First-principles data

- ZnO-Ga2O3-GeO2 glass (33.9 mol% GeO2 and 17 mol% Ga2O3, balance ZnO): r²SCAN+rVV10 (remark: a learned potential made the glass; this method failed its lab check; its conductivities tend to be low) κAF(600 K) 0.872 W m⁻¹ K⁻¹